Computed values

TiTaGeSi3 (space group C2); PET-OMat-S (machine-learned potential); cell volume per atom: 14.9 A^3/atom
ordered CdS0.5Se0.25Te0.25 (space group P3m1), P3m1 order with 20% unlike pairs; DFT-PBEsol; cell volume per atom: 27.6 A^3/atom
ordered Ni3Ga0.5Al0.5 (space group P4/mmm), at 1.5 GPa; DFT-PBEsol; cell volume per atom: 10.9 A^3/atom
ordered SnS1.4Se0.6 (space group P3m1), P3m1 order with 10% unlike pairs; PBE+D3(BJ); cell volume per atom: 23.3 A^3/atom